Simulation summary

Task: estimate the PBEsol result for a pair made of an Al vacancy defect and Zn substituting for Al in alpha-aluminium oxide in No. 167 (in the energetically most favorable arrangement on its migration route) (remark: the pair may not be bound; a rival form or path lies close; not checked against measurements).
Answer: P_min (q = -4, E_F at VBM), lowest principal value of the elastic dipole tensor P_ij (P > 0 for expansion) 3.8 eV, P_2 (principal elastic dipole components ordered P_1 ≤ P_2 ≤ P_3, positive = expansive), q = -4, E_F = E_VBM 28.6 eV and largest elastic dipole eigenvalue at charge -4, Fermi energy at the valence-band maximum (positive if the lattice expands) 31.0 eV

Q: What does PBEsol give for (In, Ta)-codoped t-Hf0.5Zr0.5O2 (P42/nmc) with dopants on 3.12% and 3.12% of cation sites, respectively (fully relaxed, single Hf15Zr15InTaO64 SQS) (remark: not checked against measurements)?
A: The smallest pseudocubic lattice constant is 5.058 Å, the intermediate-length cell edge in the pseudocubic setting is 5.059 Å and the longest pseudocubic lattice parameter is 5.186 Å.

Task: estimate the DD-r2SCAN result for a pair made of a Si-on-N antisite and B substituting for Si in β-trisilicon tetranitride (lowest-energy structure taken separately for each charge) (remark: not checked against measurements).
Answer: ε(+/2+) − E_v 2.03 eV, pressure dependence of the (+2/+1) level above E_V, d(E_T − E_V)/dP 11 meV/GPa and d[E_C − ε(+2/+1)]/dP 3 meV/GPa

Task: estimate the r2SCAN result for Bi on In's site in bixbyite In2O3 in Ia-3 (charge +2, on the In site with 6 O at 2.18 Å) (remark: such values missed their lab check).
Answer: initial-state E_B(defective) − E_B(pristine) for O 1s, averaged over 6 atoms 2.1 Å from the defect center 1.53 eV

Task: estimate the optB88-vdW//rev-vdW-DF2 result for the elementary step H2* → 2 H* on Ti5Si3(0001) with mixed Si/Ti termination (remark: not checked against measurements; the program warned about an electronic state).
Answer: energy of reaction with all species adsorbed separately -2.28 eV

Q: What does rev-vdW-DF2 give for the reaction TiNF* + H* → TiN* + HF* on N/Ti-terminated TiN(100) (remark: this method missed its lab check; freeing the products takes more than this barrier; a reactant or product has no intact minimum)?
A: The activation energy relative to the separately adsorbed reactants is 1.87 eV.

Q: What does PBEsol (partly with r2SCAN force constants) + T-matrix and Boltzmann transport give for Y substituting for C in 4H-carborundum in No. 186 (4H polytype, C k site, charge state +3, off-site Y resembling an interstitial-vacancy pair, free-carrier scattering neglected, defect concentration 1×10²⁰ cm⁻³, directionally averaged) (remark: the same calculation in r2SCAN missed its lab check on dopants that give free carriers; the defect's scattering is probably a little low; from a small supercell, whose images affect the defect strongly; sensitive to a small gap between the defect's levels)?
A: The phonon thermal conductivity k_ph at room temperature for a Casimir length of 20 nm is 19.2 W/(m K), the phonon thermal conductivity k_ph at room temperature for a Casimir length of 100 nm is 33.6 W/(m K) and the phonon thermal conductivity k_ph at room temperature for a Casimir length of 1000 nm is 51.1 W/(m K).

Task: estimate the LAK on r2SCAN geometries result for an O atom (bonded to 2 In and 1 Ga; 3.00 Å from the defect) at interstitial H (charge +1; as a hydroxyl; nearest metals Zn at 2.5 Å, In at 2.6 Å, In at 2.9 Å, In at 3.1 Å and Ga at 3.2 Å) in amorphous In-Ga-Zn oxide (In:Ga:Zn = 4:2:3) (remark: such values missed their lab check; a learned potential made the glass).
Answer: oxygen-17 quadrupolar coupling C_Q 3.69 MHz

Q: What does HSE06 ΔSCF on r2SCAN geometries give for N substituting for O in cubic scandium(III) oxide in No. 206 (charge -1, atom: O with 4 Sc at 2.06 to 2.17 Å, 2.8 Å from the defect) (remark: such values missed their lab check)?
A: The O 1s XPS chemical shift relative to the defect-free host is -0.37 eV.

Task: estimate the PBE0-D3(BJ)//ωB97X-D3(BJ) result for the gas-phase DEA channel (LiF)2 + e⁻ → LiF⁻ + LiF (remark: not checked against measurements).
Answer: thermodynamic threshold energy at 0 K 2.11 eV

Q: What does RPBE//rev-vdW-DF2 give for *CH3CHCH → *CH3CHC + *H on the Al/Co-terminated CoAl(110) facet (remark: not checked against measurements)?
A: The energy of reaction with all species adsorbed separately is -0.44 eV.

Q: What does r2SCAN give for orthorhombic TaFeP in No. 62 (structure optimized with r2SCAN, axes chosen so that c > a > b)?
A: The G/A (ballistic) across (111) is 0.208 ×10¹⁵ S/m².

Task: estimate the r2SCAN result for layered hexagonal (held flat) AlN with Hf on 4.17% of the cation sites and C on 4.17% of the anion sites (stress-free, one quasi-random Al46Hf2C2N46 cell) (remark: not checked against measurements).
Answer: cell parameter a 3.315 Å and unit-cell edge c 4.195 Å

Q: What does harmonic transition-state theory on rev-vdW-DF2 give for the decomposition of surface-bound SiHCl to surface-bound SiH and chlorine adatom on Cu(111) (remark: this method missed its lab check on barriers)?
A: The lg(k_fwd/s⁻¹) at 200 °C is 9.5, the lg(k_fwd/s⁻¹) at 300 °C is 10.0, the lg(k_fwd/s⁻¹) at 400 °C is 10.3 and the log10 of the reverse reaction rate per site in s⁻¹ at unit coverages and 300 °C is 9.8.

Task: estimate the RPBE result for regular network Zn-O bond near the interface of a-InGaZn4O7 with an a-HfO2 overlayer (0.2 Å into the amorphous HfO2 from interface 1, total charge 0, reaction: among the atoms of Zn-O + HF, a step that breaks Zn-O, Zn-O, Hf-O, Hf-F, Hf-O, Hf-O, Hf-F, Hf-O and O-H and forms Ga-O, Hf-O, Hf-O, Hf-O, Hf-F, Hf-F and O-H) (remark: one path at one site in one model; not checked against measurements).
Answer: reaction energy ΔE_r (E_FS − E_IS) 0.77 eV

Task: estimate the HSE06 on r2SCAN geometries result for a Zn atom (bonded to 4 O at 1.95 to 2.03 Å) in reduced-density amorphous InGaZnO4 (ρ = 5.24 g cm⁻³) (non-defective cell, melt-quench realization 6) (remark: such values missed their lab check; a learned potential made the glass; the sign means little, as η is near 1).
Answer: zinc-67 quadrupolar coupling C_Q -14.2 MHz

Q: What does r2SCAN on PBEsol geometries give for randomly placed Al atoms on Ni sites in Ni5Al3 in Cmmm (6.2 per 100 lattice sites, or 10% of the Ni sites)?
A: The electronic density of states at the Fermi energy, N(E_F) is 0.51 states/(eV atom).

Task: estimate the ωB97M-V//ωB97X-D3(BJ) result for the gas-phase dissociation PH2(SMe)⁻ → PH(SMe)⁻ + H (remark: not checked against measurements; the ion is at best metastable).
Answer: dissociation energy D_0 1.63 eV

Q: What does r2SCAN ΔSCF on r2SCAN+rVV10 geometries give for a Si atom (bonded to N and 3 C; one of 2 alike) of intact adsorbed SiMe3(NHSiMe3) on hydroxylated m-HfO2(-111) with terminal and bridging OH coverages of 2.3 and 2.3 nm⁻² (adsorption density 0.76 nm⁻²) (remark: not checked against measurements)?
A: The core-level Si 2p3/2 binding-energy shift (relative to Si bonded to N and 3 C in gaseous SiMe3(NHSiMe3)) is -0.05 eV, the initial-state part of the Si 2p3/2 shift (relative to Si bonded to N and 3 C in gaseous SiMe3(NHSiMe3)) is 1.03 eV and the final-state (screening) part of the Si 2p3/2 shift (relative to Si bonded to N and 3 C in gaseous SiMe3(NHSiMe3)) is -1.08 eV.

Task: estimate the r2SCAN with HSE06 band edges result for Nb substituting for Ga in zinc-blende gallium monoarsenide.
Answer: highest thermodynamically stable charge state 1 e and minimum stable charge state 0.00 e

Q: What does ωB97M-V/SMD//B3LYP-D4 give for the aqueous cleavage of the Si-N bond of Si(NHSiH3)3-NH2 (a cluster model of silicon nitride) by water (helped by acetic acid) (explicit solvation by 3 further H2O, 1 mol dm⁻³ etchant, by an associative mechanism) (remark: this method missed its lab check; ωB97M-V's Si-N barriers are far below those from measured etch rates)?
A: The overall free-energy barrier ΔG‡ (25 °C, largest climb from the reactants or any earlier minimum) is 39.3 kJ/mol, the log10 of the per-bond transition state theory rate in s⁻¹ at 25 °C in 1 M etchant is 5.9 and the base-10 logarithm of the second-order rate constant per bond in L/(mol·s) from the Eyring equation at 25 °C and infinite dilution is 6.6.

Q: What does r2SCAN give for wurtzite AlN co-doped with Be (12.5% of cation sites) and Si (12.5% of cation sites) (fully relaxed, single Al36Be6Si6N48 SQS) (remark: not checked against measurements)?
A: The cell parameter a is 3.057 Å and the unit-cell edge c is 4.907 Å.

Q: What does PBEsol give for polar orthorhombic (Pca21) Hf0.5Zr0.5O2 with V on 6.25% of the cation sites and N on 3.12% of the anion sites (stress-free, one quasi-random Hf15Zr15V2O62N2 cell) (remark: not checked against measurements)?
A: The bulk modulus K (VRH) is 186 GPa and the G_VRH is 97 GPa.

Q: What does TASK give for vacant N site near the junction of Si3N4 with the (111) surface of Si (distance to interface 2 = 5.1 Å, in a-Si3N4, Si coordination number 3) (remark: one site in one model; not converged with the cell's size; the same calculation in HSE06 missed its lab check)?
A: The effective correlation energy U_eff at charge state 0 is -1.26 eV.

Task: estimate the ωB97M-V//ωB97X-D3(BJ) result for gaseous B(OH) (name: hydroxoboron).
Answer: ΔE_relax (cation, neutral geometry → cation geometry) -0.26 eV

Q: What does CCSD(T)//ωB97X-D3(BJ) give for gaseous GeH4 (name: germane)?
A: The VIE is 12.39 eV.

Q: What does PBE0-D3(BJ)/SMD//B3LYP-D4 give for the aqueous reaction with reactants HCl and Ga(OH)2(NH2)(H2O) and products NH3 and GaCl(OH)2(H2O) (solutes in molecular (undissociated) form, 1 M in pure water, implicit solvation only) (remark: checked against only a few measurements)?
A: The ΔG of reaction (25 °C) is -25.2 kJ/mol.

Task: estimate the RPBE//rev-vdW-DF2 result for the NH3* + Br* -> NH2* + HBr* step on the Si-terminated tetragonal MoSi2(112) slab (remark: not checked against measurements).
Answer: energy of reaction with all species adsorbed separately 1.22 eV

Task: estimate the r2SCAN+rVV10 on rev-vdW-DF2 geometries result for an ordered monolayer of the thiol C6H5F9S (R-SH → RS* + H*, R = 1H,1H,2H,2H-perfluorohexyl, H* on a surface anion) on bare Cu2O(111) (1.61 molecules per nm², 1 per cell) (remark: not checked against measurements; a non-stoichiometric surface may be more stable; includes a rearrangement of the surface).
Answer: monolayer formation energy per molecule from the uncoated substrate and the vapor (negative values favorable) -2.80 eV

Q: What does PBEsol on r2SCAN+rVV10 geometries give for the Ru/o-Hf0.5Zr0.5O2/Ru stack in short circuit ((111)-oriented Pca2_1 film, (0001)-oriented metal) (6 cation planes thick, ordered alloy, hcp Ru strained to fit the film, abrupt single-domain model, polarization counted from cubic fluorite, with Ta in place of all the outermost cations and 1/2 O added for each outermost cation at its top interface, at the top electrode) (remark: the same calculation in r2SCAN+rVV10 missed its lab check; includes any change in the interface's bonding)?
A: The Φ_n(P away from electrode) − Φ_n(P toward electrode) is -0.09 eV.

Task: estimate the transition-state theory with Eckart tunneling on ωB97M-V//ωB97X-D3(BJ) result for the gas-phase reaction MoOCl4 + Si(OOH)(OSiH3)3 → MoO(OOSi(OSiH3)3)Cl3 + HCl (second reactant: a molecular model of a hydroperoxide; surface modeled: silica) (remark: not checked against measurements).
Answer: common logarithm of the limiting high-pressure reaction probability per collision at 100 °C -8.7, common logarithm of the limiting high-pressure reaction probability per collision at 200 °C -8.4, common logarithm of the limiting high-pressure reaction probability per collision at 300 °C -8.2 and common logarithm of the limiting high-pressure reaction probability per collision at 400 °C -8.1

Task: estimate the HSE06 result for substitutional Mo in diamond-cubic germanium (neutral charge state, spin magnetic moment 2 μ_B) (remark: from a small supercell, whose images affect the defect strongly).
Answer: on-site IFC of Mo (isotropic) 13.2 eV/Å²